1. Sc3RhAl3Si2 in P-62m, Cd substituting for Al, 1 in 9: r2SCAN+SOC (remark: doubtful: it includes the strain energy of another functional's geometry) substitution energy 0.90 eV